Computed values

Q: What does r2SCAN+rVV10 on rescaled rev-vdW-DF2 geometries give for one Ir atom filling a single Al vacancy 2.1 Å beneath the Al/Ni-terminated (110) facet of NiAl (remark: the same calculation in rev-vdW-DF2 missed its lab check on pure metals)?
A: The substitutional formation energy E_form (Ir supplied by solid iridium, Al removed to solid aluminum) is 1.48 eV and the impurity segregation energy, E(this site) − E(same site type 4.2 Å deep) is -0.04 eV.

Task: estimate the HSE06 on r2SCAN+rVV10 geometries result for Hf0.5Zr0.5O2 (Pca2₁) doped with Ge at 6.25% of the cation sublattice (in-plane lattice fixed to the polar phase's (111) plane at +2% biaxial strain, most stable orientation of this phase, one Hf15Zr15Ge2O64 special quasirandom structure) (remark: not checked against measurements).
Answer: calculated bandgap (counting any defect levels) 5.6 eV

Task: estimate the PBE0-D3(BJ)//ωB97X-D3(BJ) result for the gas-phase dissociation MoCp2Cl2 → MoCp2Cl + Cl (remark: not checked against measurements).
Answer: bond dissociation energy at 0 K 2.87 eV

Q: What does ωB97M-V/SMD//B3LYP-D4 with no outer waters and a literature proton hydration energy give for the aqueous half-reaction [Fe(C2H7NO)(H2O)5]³⁺ + e⁻ ⇌ [Fe(C2H7NO)(H2O)4]²⁺ + H2O (ligand, in any protonation state: ethanolamine) (remark: this method missed its lab check; the method's mean absolute error on like measurements is 0.49 V)?
A: The standard electrode potential relative to the standard hydrogen electrode (SHE) is 1.55 V.

Task: estimate the ωB97M-V//ωB97X-D3(BJ) result for the gas-phase dissociation HfCl3(dmp)⁻ → HfCl3⁻ + dmp (dmp: 3-dimethylaminopropyl) (remark: not checked against measurements).
Answer: fragmentation energy at 0 K 3.26 eV

Q: What does r2SCAN+rVV10 give for a C atom (in C2H5O2; bonded to 3 H and C) of reacted acetic acid (turned into C2H5O2 (with H from the slab, on Si)) on Si0.5Ge0.5(100)-(2×1), with one H on each dimer atom (coverage 0.82 per nm²) (remark: one random arrangement of the alloy; other products may be lower)?
A: The r(C-H) is 1.09 angstrom, the length of the C–C bond is 1.51 angstrom and the vertical distance above the highest heavy atom of the adsorbate-free surface is 3.3 angstrom.

Q: What does scalar-relativistic ωB97M-V give for the isolated neutral Ca–Y diatomic system (lowest state found, referenced to the free atoms) (remark: not checked against measurements)?
A: The pair potential V(r) at r = 1.2 Å is 63.87 eV, the pair potential V(r) at r = 1.3 Å is 44.31 eV, the pair potential V(r) at r = 1.4 Å is 30.95 eV, the pair potential V(r) at r = 1.5 Å is 21.75 eV, the pair potential V(r) at r = 1.6 Å is 15.35 eV and the pair potential V(r) at r = 1.8 Å is 7.859 eV.

Task: estimate the PBEsol+SOC + Landauer transport result for the Σ89 (13 3 0)[001] symmetric tilt grain boundary in bcc W (remark: the same calculation in r2SCAN missed its lab check).
Answer: area-specific resistance 1.16 fΩ m², average electron reflection coefficient 48.4 % and ballistic Landauer conductance per unit area 0.4184 ×10¹⁵ S/m²

Q: What does ωB97M-V/SMD//B3LYP-D4 with 12 explicit outer waters and a learned potential's vibrations give for the aqueous conversion of [Y(HO2)2(H2O)5]⁺ (capped square antiprismatic, singlet, ligand bound by 2 O and 2 OH, protonated at coordinated O ×2) to [Y(HO2)2(H2O)6]⁺ (capped square antiprismatic, singlet, ligand bound by 2 O and 1 OH, protonated at O and coordinated O) (balanced by liquid water; ligand, in any protonation state: peroxide) (remark: not checked against measurements; unsure by about 10 kJ/mol)?
A: The standard-state Gibbs free energy change (25 °C) is 17.0 kJ/mol.

Task: estimate the PBE0-D3(BJ)/SMD//B3LYP-D4 with no outer waters and a literature proton hydration energy result for the aqueous equilibrium [La(NH3)(H2O)7]³⁺ + H2O ⇌ [La(NH3)(OH)(H2O)7]²⁺ + H⁺ (remark: the same calculation in ωB97M-V/SMD missed its lab check; the method's mean absolute error on like measurements is 4.1 log units).
Answer: acid ionization constant (pK_a) at 25 °C 13.5

Q: What does transition-state theory on PBEsol with r2SCAN+rVV10's prefactor give for a cobalt adatom on aluminum (111) (remark: the same calculation in r2SCAN+rVV10 missed its lab check on barriers; functionals disagree on its spin; the prefactor is assumed, and may be tenfold off; only a scale, as the barrier is under 3 kT)?
A: The atomic exchange rate per path, adatom with surface atom, at 100 °C is 1.9e+11 s⁻¹, the atomic exchange rate per path, adatom with surface atom, at 250 °C is 4.5e+11 s⁻¹ and the atomic exchange rate per path, adatom with surface atom, at 400 °C is 7.2e+11 s⁻¹.

Q: What does RPBE give for a Si dangling bond (backed by three Si, a centre of the Pb family) near the interface of SiO2 on Si0.75Ge0.25(110) strained to Si (0.7 Å into the Si0.75Ge0.25 from interface 2, total charge 0, reaction: Si• + H2 → Si-H + H) (remark: one path at one site in one model; the released atom ends up bonded, not free; the same calculation in HSE06 missed its lab check)?
A: The initial-state energy on the reaction path, measured from the bare neutral dangling bond and isolated H2 is 0.86 eV, the transition-state energy relative to the isolated neutral dangling bond and gas-phase H2 is 1.76 eV, the relative energy of the final state (zero: separated neutral dangling bond and H2 gas molecule) is 1.12 eV and the total-energy change from separated reactants to separated products is 1.44 eV.

Task: estimate the rev-vdW-DF2 result for the surface reaction CH3C(CH)CH2_ads → CH3C(CH)CH_ads + H_ads on RhAl(110), Al/Rh termination (remark: not checked against measurements).
Answer: reaction energy for separately adsorbed reactants and products 0.06 eV

Q: What does r²SCAN give for a C–C defect pair (C(i)–C(i)) in 4H-SiC (4H polytype, charge 0, on the C site with 4 Si at 1.88 to 1.90 Å, atom: C with 1 C at 1.45 Å and 3 Si at 1.82 to 1.86 Å, bonded to the defect's own C)?
A: The C Bader charge q (ground state) is -1.98 e and the change in C Bader charge relative to the perfect crystal is 0.75 e.

Task: estimate the r²SCAN result for Te at the O position (TeO) in monoclinic Ga2O3 (charge state 0, at the O site coordinated by 3 Ga at 1.84–1.94 Å).
Answer: Bader effective charge of an individual Ga atom at a distance of 2.4 Å from the defect center 1.68 e, avg. Bader charge (2 Ga sites, 2.5 Å from defect center) 1.77 e, avg. Bader charge (2 O sites, 2.8 Å from defect center) -1.30 e, avg. Bader charge (2 Ga sites, 2.9 Å from defect center) 1.89 e, avg. Bader charge (2 O sites, 2.9 Å from defect center) -1.31 e and Bader effective charge of an individual O atom at a distance of 3.0 Å from the defect center -1.31 e

Task: estimate the ωB97M-V/SMD//B3LYP-D4 result for the aqueous cleavage of the Si-O bond of SiF3-OB(OH)3⁻ (a cluster model of borosilicate glass) by water (neat H₂O, associative path, 3 added explicit H₂O) (remark: this method missed its lab check; no saddle was found, so a constrained structure stands in for it).
Answer: electronic energy of the fourth saddle point (Si–O dissociation step) relative to the separated-reactant asymptote -15.3 kJ/mol

Task: estimate the transition-state theory on rev-vdW-DF2//r2SCAN+rVV10 result for the etch step (*O)(*Si)(*SiH)SiF + HF(g) + H2O(g) → (*Si)(*SiH)SiF2···*OH + H2O(g) (HF adding across the Si-O back bond, with H2O as the proton's relay; O inserted in one of its back bonds) on Si(100)-(2×1):H with one H per dimer atom (1.18 nm² surface cell) (remark: r2SCAN+rVV10 missed its lab check on barriers; the products lie above the transition state).
Answer: log10 of the elementary-step rate constant in s⁻¹ from the adsorbed state at T = 25 °C 1.5, log10 of the elementary-step rate constant in s⁻¹ from the adsorbed state at T = 250 °C 5.6 and log10 of the elementary-step rate constant in s⁻¹ from the adsorbed state at T = 600 °C 7.7

Q: What does r2SCAN+rVV10 give for Br2 adsorbed on bare Ge(100), with buckled dimers (p(2×2)) (coverage 0.78 per nm², intact) (remark: the gap nearly closes, so it's sensitive to the cell and method; at best metastable, as a reacted form is lower in r2SCAN+rVV10)?
A: The d_min(Br_ads-Ge_surf) is 2.43 angstrom and the largest change in Br–Br bond distance upon adsorption is 0.352 angstrom.

Task: estimate the scalar-relativistic r2SCAN result for the isolated neutral N–Cd diatomic system (lowest electronic state identified).
Answer: ε_HOMO(R = 0.45 Å) -5.99 eV, ε_HOMO(R = 0.5 Å) -5.53 eV, ε_HOMO(R = 0.6 Å) -5.34 eV, ε_HOMO(R = 0.7 Å) -5.40 eV, ε_HOMO(R = 0.8 Å) -5.50 eV and ε_HOMO(R = 0.9 Å) -5.63 eV

Task: estimate the r2SCAN ΔSCF on r2SCAN+rVV10 geometries result for a C atom (bonded to 3 H and N; one of 2 alike) of gaseous N,N-dimethylpropylamine (NMe2Pr) (free gas-phase molecule).
Answer: C 1s core ionization energy (vacuum-level reference, calibrated using one measured peak) 291.13 eV, XPS chemical shift of C 1s vs. C bonded to 4 H in CH4(g) 0.29 eV, ΔBE_initial(C 1s) vs. C bonded to 4 H in CH4(g) 0.92 eV and final-state effect on the C 1s core-electron binding energy shift from C bonded to 4 H in gaseous CH4 -0.63 eV

Q: What does HSE06 on r2SCAN geometries give for a Ga atom (bonded to 6 O; 3.61 Å from the defect) at an O vacancy (charge +2; the missing O was bonded to 1 In, 1 Ga and 2 Zn; nearest metals Zn at 2.4 Å, In at 2.4 Å, Zn at 2.6 Å, Ga at 2.8 Å and Ga at 3.6 Å) in amorphous oxide with a metal composition of In:Ga:Zn = 1:1:2 (remark: such values missed their lab check; a learned potential made the glass; includes a lasting rearrangement of the glass)?
A: The ⁷¹Ga quadrupolar coupling constant C_Q is 14.4 MHz.

Task: estimate the r²SCAN result for a molecule of O2 occupying an interstice in an amorphous oxide of In and Ga in the atomic ratio 1:2 (adjacent to a void, where the 0 charge state is a spin-triplet O2 molecule with one O coordinated to Ga at 2.26 Å and the other to no cation, E_F at the conduction band edge, with respect to gaseous O2) (remark: a learned potential made the glass; not checked against measurements, and a related check on crystals missed; without dispersion; one site in one model).
Answer: formation energy in charge state 0 1.31 eV, formation energy in charge state -1 0.27 eV and formation energy in charge state -2 0.01 eV

Task: estimate the HSE result for vanadium at the Zn position in wurtzite ZnO [#186] (charge +2, spin 1/2, about Cs symmetry, nucleus: O with 1 V at 1.81 Å and 3 Zn at 2.09 to 2.13 Å, 1.81 Å from the atom with the most spin, mean of 2 alike).
Answer: isotropic hyperfine parameter a for ¹⁷O 2.79 MHz, ¹⁷O dipolar hyperfine coupling T (A∥ = a_iso + 2T) -6.13 MHz, e²qQ/h for ¹⁷O 1.30 MHz, η_Q 0.24, atomic spin population (Voronoi partitioning) 0.010 electrons and net p-electron spin within the atom's projector augmented-wave sphere -0.003 electrons

Task: estimate the r2SCAN-D4//ωB97X-D3(BJ) result for the EI fragmentation of gaseous Au(OH) to Au⁺ (Au(OH) + e⁻ → Au⁺ + OH + 2e⁻) (remark: not checked against measurements).
Answer: thermochemical threshold at 0 K 12.08 eV

Task: estimate the a collision-limit estimate on ωB97M(2)//PBE0-D3(BJ) result for the gas-phase reaction InH2(NEtMe) → InH2 + NEtMe (remark: not checked against measurements).
Answer: upper limit of log10 k∞ (k∞ in s⁻¹) at 200 °C -11.2, upper limit of log10 k∞ (k∞ in s⁻¹) at 300 °C -6.0 and upper limit of log10 k∞ (k∞ in s⁻¹) at 400 °C -2.4

Task: estimate the r2SCAN+rVV10 result for a surface Al atom (bonded to 3 O, and to I of the adsorbate; 0.4 Å above the adsorbate-free surface's top heavy atom; one of 3 alike) beside reacted HfI4 (split into HfI3 (on Al and O) and I (on Al)) on bare α-Al2O3(0001) (coverage 0.73 per nm²) (remark: other products may be lower).
Answer: shortest Al–O bond 1.68 angstrom, d_max(Al–O) 1.82 angstrom and distance from surface Al to the bonded I atom of the adsorbate 2.65 angstrom

Task: estimate the ωB97M-V//ωB97X-D3(BJ) result for the dissociation of gas-phase RuCl3⁺ into RuCl2⁺ and Cl (remark: not checked against measurements).
Answer: fragmentation energy at 0 K 2.37 eV

Q: What does B3LYP-D4/C-PCM give for the third transition state in the aqueous cleavage of the Ge-Si bond of Ge(SiH3)2(OH)-SiH3 (a cluster model of SiGe) by F⁻ (3 further explicit waters, etchant at 1 mol/L, associative path; at this point: H transfer)?
A: The interatomic distance r(Ge-Si) for the bond to the departing group is 4.070 angstrom and the magnitude of the imaginary vibrational frequency is 1103 cm^-1.

Q: What does rev-vdW-DF2//r2SCAN+rVV10 give for EtOH adsorbed on bare amorphous InGaZnO4 (adsorbed without dissociation, 0.86/nm²) (remark: not checked against measurements; one small patch, and a learned potential made the glass)?
A: The adsorption energy (negative if bound) is -1.50 eV.

Q: What does rev-vdW-DF2 give for the reaction Ir(acac)3* + H* → Ir(acac)2* + Hacac* on Ir(111) (Hacac: acetylacetone (enol), acac: acetylacetonate) (remark: this method puts whole depositions too far uphill)?
A: The reaction energy for separately adsorbed reactants and products is -0.90 eV.

Q: What does HSE06 (relaxed in HSE06) give for F on O's site in amorphous In-Ga-Zn oxide (In:Ga:Zn = 2:1:2) (at an O site originally bonded to Ga at 1.82 Å, In at 2.17 Å, In at 2.27 Å, In at 2.31 Å, Fermi level at the conduction band minimum, against ½F2 and ½O2) (remark: a learned potential made the glass; not checked against measurements; one site in one model)?
A: The formation energy in charge state +1 is -0.56 eV.

Task: estimate the B3LYP-D4/C-PCM result for Si–O bond scission in aqueous Si(OH)3-OSiH3, a molecular model of SiO2, by H2O with the aid of H3PO4 (plus 3 explicit H2O, etchant conc. 1 M, proceeding associatively) (remark: this method missed its lab check).
Answer: free energy rise between the two structures that determine the ωB97M-V barrier (25 °C) 81.9 kJ/mol